When monoclinic LiGe2As3 [Cc] is calculated with r2SCAN+D4, the electron density-of-states effective mass is 0.37 m₀, the smallest vertical gap to the next band up among states near the conduction band edge is 0.62 eV, the m*_e along the lightest axis is 0.15 m₀, the electron effective mass in the heaviest direction is 0.31 m₀, the vertical energy gap from the conduction band edge to the next band up is 0.74 eV and the valence-band DOS effective mass is 0.52 m₀. When cubic CsCdSb [P2_13] is calculated with HSE06, the computed minimum vertical gap between the valence and conduction bands is 1.34 eV. We ran r2SCAN, for the best-conducting or the mean polarisation on cubic ScNi4Au [F-43m] and found that its lowest plasmon energy (best-conducting or mean polarization) is 10.78 eV. We ran r2SCAN+rVV10 on trigonal KNa3(SO4)2 [P-3m1] and found that its E_f is -2.02 eV per atom.